Simulation summary

## MnTeO₃ (space group Pnma)
r2SCAN+U results
average volume per atom: 13.1 A^3/atom

## Ti₄NbN₄ (space group I4/m)
r²SCAN results
average volume per atom: 10.7 A^3/atom

## Zn2OSe (space group I-42d)
r²SCAN results
average volume per atom: 16.4 A^3/atom

## HgZrS₂ (space group R3̄m)
rev-vdW-DF2 results
average volume per atom: 24.9 A^3/atom